| crystal | case | functional | remark | isotropic ¹¹B hyperfine coupling a [MHz] | axial ¹¹B hyperfine coupling b (A∥ = a + 2b) [MHz] |
|---|---|---|---|---|---|
| c-BN | Fe on the B site, charge 0, spin 5/2, about Td symmetry, nucleus: B with 4 N at 1.53 to 1.58 Å, 2.61 Å from the atom with the most spin, mean of 12 alike | HSE06 | in a test radical the isotropic part was over 25% off the all-electron value | 1.64 | 1.28 |